{"formula": "Tl₂MnInO₆ (thallium manganese indium oxide)", "sg": "P1", "xc": "r²SCAN", "bulk modulus K [GPa]": 138}